First-principles data

compound; case; functional; remark; ⁷¹Ga QCC (C_Q) [MHz]
amorphous oxide of Ga and Zn in the atomic ratio 1:1; "Ga atom (bonded to 4 O; 3.70 Å from the defect) at an O vacancy with one H 2.4 Å away (charge -1; as H on metal; the missing O was bonded to 1 Ga and 2 Zn; the metals nearest to the vacant site are Ga at 1.4 Å, Zn at 1.6 Å, Zn at 1.7 Å, Ga at 3.3 Å and Ga at 3.4 Å)"; HSE06 on r2SCAN geometries; "such values missed their lab check; a learned potential made the glass; metals trap two of the electrons"; -11.4
amorphous form of Ga2O3; Ga atom (bonded to 5 O at 1.81 to 2.02 Å), quenched structure 8, no defects; r2SCAN with semicore states; "such values missed their lab check; a learned potential made the glass"; -28.9